DFT results

(001)-oriented GeHfO6Sr2 surface [P4/mmm], outermost layer HfO2, subsurface SrO, from the bulk band edges by hybrid DFT (HSE06) → E_vac − E_CBM 2.04 eV
(100)-oriented Mo2O6W surface [P4_2/mnm], outermost layer O, subsurface 2 O, from the bulk band edges by hybrid DFT (HSE06) → E_vac − E_CBM 5.08 eV
(001)-oriented Co2K6O7 surface [P2_1/c], outermost layer O, subsurface K and CoO, from the bulk band edges by hybrid DFT (HSE06) → E_vac − E_CBM 1.84 eV
LaCuTeS [P21/c], (11-1) surface, ending in Te over Cu, from the bulk band edges by hybrid DFT (HSE06) → E_vac − E_CBM 4.03 eV
Gd2Zn(SO4)2(TeO3)2 [P-1], (001) surface, ending in half a plane of Zn over O, from the bulk band edges by hybrid DFT (HSE06) → E_vac − E_CBM 1.67 eV
downeyite (O2Se), (110) face, outermost layer a half layer of O, subsurface Se, from the bulk band edges by r²SCAN+rVV10 → E_vac − E_CBM 3.73 eV
La2NiRuO6 [P21/c], (10-1) surface, ending in 2 O over O, from the bulk band edges by hybrid DFT (HSE06) → E_vac − E_CBM 3.48 eV
(101)-oriented ordered Al2CSe0.5S0.5 surface [I-4], outermost layer a half layer of Se, subsurface Al, from the bulk band edges by hybrid DFT (HSE06) → E_vac − E_CBM 4.16 eV